a parallel bilayer of GaS in AbbA AbbA stacking (at +2% biaxial strain, sites lettered from the bottom, anions in capitals) was studied in r2SCAN+rVV10 (remark: not checked against measurements), where its ΔE vs. AbbA BccB stacking equals 68.95 meV per unit cell and its interlayer spacing d (between the facing atomic planes) equals 3.828 Å.
Within HSE06-D3(BJ) on r2SCAN+rVV10 geometries, a bilayer of GaSe-type Ga2SSe (S-Ga-Ga-Se from the bottom) on GaSe in AbbA AbbA stacking (sites lettered from the bottom, anions in capitals, strained to a common lattice) (remark: not checked against measurements; sensitive to the layer spacing, which this method didn't relax) is found to have a ΔE vs. AbbA BccB stacking of 102.72 meV per unit cell.
an AA-stacked parallel bilayer of GaSe (AbbA AbbA) (biaxially strained by +4%, stacking written from the bottom layer up, anion sites capitalized) was studied in r2SCAN+rVV10 (remark: not checked against measurements), where its ΔE vs. AbbA BccB stacking equals 80.59 meV per unit cell and its interlayer spacing d (between the facing atomic planes) equals 3.978 Å.
Within HSE06-D3(BJ) on r2SCAN+rVV10 geometries, a parallel bilayer of GaSe-type AlS in AbbA AbbA stacking (sites lettered from the bottom, anions in capitals) (remark: not checked against measurements; sensitive to the layer spacing, which this method didn't relax) is found to have a ΔE vs. AbbA BccB stacking of 78.29 meV per unit cell.